r2SCAN+rVV10 gives an N atom (in C9H17N2O3Zr; bonded to 2 C and Zr; accepting an H bond from O; one of 2 alike) of the adsorbed product of the step O-Zr(C5H5)(NMe2)2* + O3 → O-Zr(C5H5)(NMe2)(NMeCH2-OOOH)* (earlier: ZrCp(NMe2)3 binds at O-H and loses NMe2 as HNMe2) on α-cristobalite SiO2(101) with 4.9 single silanols per nm² (coverage 0.61 per nm²) (remark: the product may have lower forms) an interatomic distance between bonded N and C atoms of 1.46 angstrom, an interatomic distance between bonded N and Zr atoms of 2.13 angstrom, a d(H···A) of the H-bond accepted from O of 1.57 angstrom and a z coordinate relative to the highest non-hydrogen atom of the slab without adsorbate of 2.0 angstrom.

r2SCAN+rVV10 gives C2H2 adsorbed on H-terminated Si(100)-(2×1) with one H per dimer atom (undissociated, 0.85 molecules/nm²) (remark: at best metastable, as a reacted form is lower in r2SCAN+rVV10) a smallest interatomic distance between non-bonded adsorbate C and surface H atoms of 2.98 angstrom, a maximum adsorption-induced C–H bond length change of 0.001 angstrom and a largest Δd(C-C) on adsorption of 0.000 angstrom.

HSE06 on r2SCAN geometries gives an O atom (bonded to 1 In and 2 Ga; 3.28 Å from the defect) at interstitial H (charge -1; as H on metal; nearest metals Ga at 1.6 Å, Zn at 2.1 Å, Zn at 3.0 Å, In at 3.2 Å and Zn at 3.3 Å) in amorphous indium gallium zinc oxide with an atomic ratio of In:Ga:Zn = 1:1:2 (remark: such values missed their lab check; a learned potential made the glass; usually not the lowest form at this charge; includes a lasting rearrangement of the glass) a ¹⁷O C_Q of 5.34 MHz.

DFT-PBEsol predicts that silicon occupying nickel sites at a Σ7 (321)/[-111] symmetrical tilt boundary in NiAl with the CsCl structure (solute coverage 1.09 atoms/nm²) (remark: not checked against measurements) has a most-stable-site segregation energy, bulk NiAl same-site reference, negative when bound of -1.28 eV.

r2SCAN+rVV10 predicts that one Ar atom in B- and P-doped silica glass with B:P:Si = 3:2:14 (simulated as Si28B6P4O75) (at one cell's bottleneck, in a ring of 5 Si, 3 B, 2 P and 10 O atoms, centred 1.95 Å from the nearest atom of the undisturbed glass, closest contact Ar to B 2.56 Å) (remark: the glass is a bond-switching model) has a length of the diffusive jump over the energy barrier of 4.4 angstrom, a largest net host-atom displacement for the hop across the barrier of 0.9 angstrom, an activation energy for that single hop out of the shallower well (coarser computational settings) of 0.53 eV and a single-hop migration barrier from the deeper site (coarser settings) of 0.94 eV.

harmonic transition-state theory on optB88-vdW//rev-vdW-DF2 predicts that the reaction CHCHO* → C2H2* + O* on W(110) (remark: the same calculation in rev-vdW-DF2 missed its lab check on barriers) has a log10(k1/s⁻¹), forward step, T = 200 °C of 11.2, a log10(k1/s⁻¹), forward step, T = 300 °C of 11.5, a log10(k1/s⁻¹), forward step, T = 400 °C of 11.8 and a log10(k_rev/s⁻¹) at 300 °C, per site at unit coverages of -11.5.

DFT-r2SCAN gives Zn(Nb) in ferroelectric lithium metaniobate in R3c a Bader charge on Zn for defect charge state q = +3 of 1.39 e, a Bader charge on Zn for defect charge state q = +2 of 1.38 e, a Bader charge on Zn for defect charge state q = +1 of 1.41 e and a Bader charge on Zn for defect charge state q = -3 of 1.42 e.

r2SCAN-D4//ωB97X-D3(BJ) predicts that the gas-phase dissociative ionization e⁻ + SiEt(OMe)3 → Si(OMe)3 + C2H5⁺ + 2 e⁻ (remark: not checked against measurements) has a 0 K thermochemical threshold energy of 11.87 eV.